DFT results

| crystal | symmetry | system | functional | remark | result |
|---|---|---|---|---|---|
| tetragonal Au1 In1 | P4/mmm, No. 123 | (1 1 0) face, film thickness 13.4 Å | PBE+rVV10L | - | average DOS within approximately ±0.2 eV of the Fermi level 0.357 states/eV per atom |
| hexagonal Nb1 Se2 | P6₃/mmc, No. 194 | sheet, 3-layer-thick film | LDA | - | average DOS within approximately ±0.2 eV of the Fermi level 0.620 states/eV per atom |
| InAuNiSn | P3m1 | (11-20) surface, 8.3 Å film | r²SCAN | - | average DOS within approximately ±0.2 eV of the Fermi level 0.538 states/eV per atom |
| Ga3AsBi2 | Imm2 | (010) surface, 13.0 Å film | GGA-PBEsol | - | average DOS within approximately ±0.2 eV of the Fermi level 0.042 states/eV per atom |
| monoclinic CoGe | - | (1 0 0) face, film thickness 11.6 Å | GGA-PBE | - | average DOS within approximately ±0.2 eV of the Fermi level 0.750 states/eV per atom |
| hexagonal C2 Nb1 Ta1 | P6̄m2, No. 187 | - | GGA-PBEsol | - | average DOS within approximately ±0.2 eV of the Fermi level 0.414 states/eV per atom; mean carrier speed at the Fermi energy 6.418 10⁵ m/s |
| VO₂(B) | C2/m, No. 12 | (0 0 1) face, film thickness 6.2 Å | GGA-PBE | - | average DOS within approximately ±0.2 eV of the Fermi level 0.351 states/eV per atom; spin polarisation of the electronic states near the Fermi level 93.10 %; largest single-site spin moment (m_max) 0.774 μB |
| trigonal In6 P1 Sb5 | P3̄m1, No. 164 | (101̄0) face, film thickness 3.7 Å | r²SCAN | doubtful | average DOS within approximately ±0.2 eV of the Fermi level 0.555 states/eV per atom |
| trigonal Hf1 Se1 Te1 | P3m1, No. 156 | sheet, 3-layer-thick film | PBE+D3(BJ) | - | average DOS within approximately ±0.2 eV of the Fermi level 0.212 states/eV per atom |
| tetragonal Ge1 Mo1 Si1 | I4mm, No. 107 | (1 1 0) face, film thickness 4.6 Å | GGA-PBE | - | average DOS within approximately ±0.2 eV of the Fermi level 0.742 states/eV per atom |
| trigonal S2 Ti1 | P3̄m1, No. 164 | sheet, 2-layer-thick film | GGA-PBEsol | doubtful | average DOS within approximately ±0.2 eV of the Fermi level 0.154 states/eV per atom |
| TiW2 | Fmmm | (100) surface, 4.8 Å film | r2SCAN+rVV10 | - | average DOS within approximately ±0.2 eV of the Fermi level 0.907 states/eV per atom |